DFT results

Crystal, Symmetry, System, Functional, Result, observed
Mg4Au3Ga, P4/mmm, -, GGA-PBEsol, lowest optical phonon at the zone centre (negative if imaginary) 47.18 cm⁻¹, -
chalcopyrite CuAlSe2, "I-42d, No. 122", "carbon-on-selenium substitution, 3.12% C", DFT-LDA, theoretical widest gap near the Fermi level 0.969 eV; theoretical gap between filled and empty levels 0.000 eV, "undoped CuAlSe2 (chalcopyrite, I-42d): band gap = 2.67 eV (298 K)"
Sc3GeTe2, Fddd, -, PET-OMAD-S (machine-learned potential), volume 23.1 Å³/atom, -
Y6N5F, C2/m, -, GGA-PBEsol, density of states within about 0.4 eV of the Fermi level 0.203 states/eV per atom; shear modulus (Hill average) 108.6 GPa; Young's modulus (Hill average) 263.0 GPa; Poisson's ratio (Hill average) 0.211; longitudinal speed of sound in a polycrystal 7.027 km/s; transverse speed of sound in a polycrystal 4.252 km/s, -